Computed values

Crystal; Symmetry; Theory; Weighted surface energy γ̄ (Wulff shape) [J m-2]; Area fraction of the dominant facet family in the Wulff shape [%]; Flatness of the Wulff construction; Elongation ratio of the Wulff shape; Sphericity Ψ of the equilibrium particle shape; Energy of formation for a particle 5 nanometres in size [eV/atom]
Ti3Sn2O8; Pbam; r2SCAN; 0.38; 45; 1.35; 2; 0.84; -2.606